* Ti-V-W compound TiVW (P3m1, #156): LAK mean density of states in a window of roughly ±0.2 eV centred on E_F 1.101 states/eV per atom, mean Fermi velocity ⟨v_F⟩ 2.850 10⁵ m/s
* TaAsP (P4/nmm): LDA calculated band gap 0.00 eV
* AlB₂P₂As (I-4m2, #119), (001)-plane biaxial strain: +2%: SevenNet-l3i5 (machine-learned potential) strain energy per atom 7.294 meV atom⁻¹, average in-plane stress (tensile positive) 3.897 GPa
* BaSrF₂Br₂ (P4mm, #99): revTPSS calculated band gap 5.01 eV
* barium strontium nickel silicide (BaSr₃Ni₄Si₄) (I4mm, #107), (100)-plane biaxial strain: +2.25%: HSE average volume per atom 25.3 Å³/atom
* cubic KTaO₃, +2.4% shear deformation between [110] and [001]: HSE calculated band gap 3.47 eV [experiment: unstrained KTaO3 (perovskite, Pm-3m): band gap 3.6 eV]
* titanium tin oxide (TiSn₂O₆) (P-31m, #162), with the lattice vectors of ZrSn₂O₆: r²SCAN average electronic part of the relative permittivity 5.644, directionally averaged long-wavelength refractive index 2.376, extraordinary minus ordinary refractive index 0.050
* Rb₄Pd₂Se₃S (Cm, #8): GGA-PBEsol (remark: doubtful) static dielectric constant κ 9.9
* TiAl3-type Pd₃In (I4/mmm, #139): SOGGA lowest optical-branch frequency at the BZ center (negative for an imaginary mode) 143.1 1/cm
* zinc oxide (ZnO) (P3m1, #156): QSGW calculated band gap 3.84 eV [experiment: ZnO (phase not stated): band gap 3.37 eV (bulk literature value)]
* barium lutetium telluride (BaLuTe₂) (R-3m, #166): GGA-PBEsol electron-phonon resistivity at 300 K 24.4 μΩ-cm
* zirconium titanium lead oxide (Zr₃TiPb₂O₄) (Amm2, #38): r2SCAN+rVV10 mean density of states in a window of roughly ±0.4 eV centred on E_F 0.380 states/eV per atom, spin polarization ratio near the Fermi energy 28.98 %, max. atomic spin moment m_s 1.058 μB, E_mix (ref. Zr₂PbO₂ and Ti₂PbO₂, both I4/mmm) -4.147 meV atom⁻¹